Crystal & Case & Functional & Remark & Mean optical dielectric constant \\
\hline
P21/c ZrO$_{2}$ with 6.25% of the cations replaced by Al and 6.25% by Ta & stress-free, Zr$_{28}$Al$_{2}$Ta$_{2}$O$_{64}$ SQS supercell, one configuration & PBEsol & not checked against measurements & 5.27 \\